DFT results

half-Heusler PrPdBi by r2SCAN+rVV10 -> crystallographic density D_x 9.54 g/cm³, energy relative to competing phases -107 meV per atom
TiBi (space group P63/mmc, #194) by r2SCAN -> crystallographic density D_x 8.90 g/cm³, energy relative to competing phases 22 meV per atom, cohesive energy 3.70 eV atom⁻¹, Fermi-level density of states 0.72 per eV per atom
BaYAgTe3 (space group Cmcm, #63) by r2SCAN+rVV10 -> crystallographic density D_x 6.19 g/cm³, energy relative to competing phases -32 meV per atom, cohesive energy 4.37 eV atom⁻¹
La3O3(BO3) (space group Cmc21, #36) by r2SCAN -> crystallographic density D_x 5.74 g/cm³, energy relative to competing phases 100 meV per atom, cohesive energy 6.92 eV atom⁻¹